DFT results

Si(100)-(2×1), with one Cl on each dimer atom, etch step (*Ge)SiCl3 + Cl(g) → *Ge• + SiCl4(g) (Cl• breaking the last Si-Ge back bond, from the Si side; once the site has reacted with 2 Cl2; Ge in place of two of the site's Si neighbours), 1.18 nm² cell by r2SCAN+rVV10 (remark: not checked against measurements; includes the strain of a crowded layer; without the halogen atom's spin-orbit coupling) -> adsorption energy before reaction (negative if bound) -0.37 eV, reaction energy (from the separated reactants to the separated products) -4.49 eV, reaction energy (from the separated reactants to the adsorbed products, before desorption) -4.81 eV
Ge(110) with a single hydrogen atom chemisorbed on each first-layer germanium atom, etch step (*Ge)(*GeH)2GeH + HBr(g) → (*Ge)(*GeH)GeHBr + *GeH2 (HBr breaking the Ge-Ge chain bond), 1.36 nm² surface cell by HSE06-D3(BJ)//r2SCAN+rVV10 (remark: not checked against measurements) -> adsorption energy before reaction (negative if bound) -0.21 eV, reaction energy (from the separated reactants to the product) 0.19 eV
surface-fluorinated β-Ga₂O₃(010), 11.6 F nm⁻², ligand transfer F* + Al(CH3)3 → CH3* + AlF(CH3)2, which hands CH3 to a top Ga atom (originally bonded to 3 F and 2 O; already with 1 CH3 in place of as many F), 1.37 nm² surface cell by HSE06-D3(BJ)//r2SCAN+rVV10 (remark: not checked against measurements; a ligand has nearly transferred in the adsorbed state; the surface is metastable, as it has a lower form) -> adsorption energy before reaction (negative if bound) -2.04 eV
amorphous SiO₂ surface with 4.1 OH nm⁻², etch step (*O)SiF3 + HCl(g) → *OH + SiClF3(g) (HCl breaking the last Si-O back bond; once the site has reacted with 1 HF), initial bond lengths at one Si site: Si–F 1.56, 1.57, 1.57 Å, Si–O 1.59 Å, cell area 1.45 nm² by ωB97M-V//r2SCAN+rVV10 (remark: not checked against measurements; one patch of a glass that a learned potential made; one site of one small amorphous model; the surface is metastable, as it has a lower form) -> adsorption energy before reaction (negative if bound) -0.28 eV, reaction energy (from the separated reactants to the separated products) 0.48 eV, reaction energy (from the separated reactants to the separated products, at the best site found) 0.42 eV, reaction energy (from the separated reactants to the adsorbed products, before desorption) 0.08 eV, desorption energy of the gaseous product 0.40 eV
β-Si₃N₄(0001) surface with 6.0 NH₂ and 6.0 NH groups per nm², etch step (*N)2(*NH)SiF + HCOOH(g) → (*N)2SiF(OCHO)···*NH2 (HCOOH adding across the Si-N back bond (to *NH)), 1.50 nm² surface cell by rev-vdW-DF2//r2SCAN+rVV10 (remark: not checked against measurements) -> adsorption energy before reaction (negative if bound) -0.62 eV, reaction energy (from the separated reactants to the product) 0.47 eV, reaction energy (from the separated reactants to the product, at the best site found) 0.42 eV
Si₀.₅Ge₀.₅ (001) 2x1, clean, fully strained to Si, in-plane strain −2.0%, reaction AsH3(g) → AsH2* + H* (dissociative adsorption) at the two atoms of one dimer (bare Ge and bare Ge), 2.36 nm² surface cell by HSE06-D3(BJ)//r2SCAN+rVV10 (remark: not checked against measurements; one random arrangement of the alloy) -> adsorption energy before reaction (negative if bound) -1.04 eV, reaction energy (from the separated reactants to the product) -1.84 eV
2×1-reconstructed Si(001), otherwise H-terminated, reaction B2H6(g) → BH3* + BH3(g) (dissociative adsorption; one BH3 stays on the C atom) at the two atoms of one dimer (bare Si and bare C), 2.36 nm² surface cell by ωB97M-V//r2SCAN+rVV10 with a CCSD(T) cluster correction (remark: not checked against measurements) -> adsorption energy before reaction (negative if bound) -0.22 eV